First-principles data

Bi substituting for In in InTe [Fm-3m] (1 in 16) was studied in r²SCAN, where its density of states within about 0.4 eV of the Fermi energy equals 0.436 states/eV per atom.
Rh3CoNi3Al7 [P1] was studied in OFR2, where its density of states within about 0.4 eV of the Fermi energy equals 0.508 states/eV per atom.
A neutral missing N atom (VN) (site 1 of 3) in triclinic Zr₇C₂N₅ [No. 2] (supercell size: 28 atoms) was studied in optB88-vdW, where its density of states within about 0.4 eV of the Fermi energy equals 0.303 states/eV per atom.
Within GGA-PBEsol, As substituting for Ti in B11 TiAu [P4/nmm] (1 in 16) is found to have a density of states within about 0.4 eV of the Fermi energy of 0.585 states/eV per atom.
Within SCAN, a neutral Nb-on-Ir antisite (NbIr) (next to 11 Ir and 1 Nb) in tetragonal NbIr₈ [No. 139] (supercell size: 27 atoms) is found to have a density of states within about 0.4 eV of the Fermi energy of 0.861 states/eV per atom.
Within HSE, a Mo dopant on a Ta site (MoTa) in cubic Ta₆GaSb [No. 200] (1 out of 24) is found to have a density of states within about 0.4 eV of the Fermi energy of 0.755 states/eV per atom.
Within r²SCAN, orthorhombic TaCoSi [No. 62] is found to have a density of states within about 0.4 eV of the Fermi energy of 0.391 states/eV per atom.
A neutral missing Ta atom (VTa) in hexagonal HfTaB₄ [No. 191] (supercell size: 54 atoms) was studied in HSE, where its density of states within about 0.4 eV of the Fermi energy equals 0.152 states/eV per atom.
Within HSE, tetragonal Mg₄La₃ [No. 139] is found to have a density of states within about 0.4 eV of the Fermi energy of 0.773 states/eV per atom.
A neutral missing Sn atom (VSn) (site 1 of 3) in trigonal SnSi₃ [No. 156] (supercell size: 36 atoms) was studied in GGA-PBEsol, where its density of states within about 0.4 eV of the Fermi energy equals 0.213 states/eV per atom.
tetragonal Sc₂Sn₃Bi [No. 141] was studied in GGA-PBEsol, where its density of states within about 0.4 eV of the Fermi energy equals 0.492 states/eV per atom.
A Ba dopant on a Nb site (BaNb) in AlB2-type niobium diboride [No. 191] (1 out of 8) was studied in r2SCAN+SOC, where its density of states within about 0.4 eV of the Fermi energy equals 0.327 states/eV per atom.